First-principles data

Cd4SeTeS2 (Amm2) | DFT (PBEsol) | formation energy -0.51 eV/atom
PtAgF4 (Fmmm), Rh substituting for Pt, 1 in 4 | DFT (PBEsol) (remark: doubtful) | largest spin moment on one atom 1.250 μB
Ir2Ni(001) surface (Pnma), 7.9-Å-thick slab | DFT (PBEsol) | work function 5.17 eV
YFe4Ge2, (100)-cut slab, approximately 7 Å thick, with Sn on the outermost Ge sites | DFT (PBEsol) | density of states within about 0.2 eV of the Fermi level 0.957 states/eV per atom | spin polarisation near the Fermi level -19.50 % | largest spin moment on one atom 1.948 μB
Pd2CuSn4(0001) surface (R-3m), 9.0-Å-thick slab | HSEsol | density of states within about 0.2 eV of the Fermi level 0.508 states/eV per atom
Ca3MgO4 (Pmmm), Zn substituting for Mg, 1 in 4 | DFT (r2SCAN) | lattice constant a 3.283 Å | lattice constant b 4.712 Å | lattice constant c 6.593 Å | mean distance from the doped site to its 6 nearest neighbours 2.316 Å | change in volume per atom 0.032 %
In4Sn5 (C2/m), (010) surface, 4.8 Å film | HSEsol | work function 4.47 eV
PdSe (R3m) | DFT (PBEsol) | density of states within about 0.2 eV of the Fermi level 0.457 states/eV per atom
CoAl5 (P-3m1) | HISS (remark: doubtful: the cells may be in different spin or electronic states, so their differences needn't come from the stated change) | magnetic moment 0.26 μB/atom
AuCuNi3Sn2(010) surface (Cm), 3.9-Å-thick slab | PET-OMat-S (machine-learned potential) | surface energy 1.00 J/m2
Ta4Ti2SnPb (C2) | hybrid DFT (HSE06) (remark: doubtful: it includes the strain energy of another functional's geometry) | energy of mixing from Ti6SnPb and Ta6SnPb in the F4132 structure 14.09 meV/atom
Ru7Rh5 (P-6m2), Ag_Rh defect (next to 12 Rh), 20% Ag-doped | DFT (PBEsol) | density of states within about 0.4 eV of the Fermi level 0.962 states/eV per atom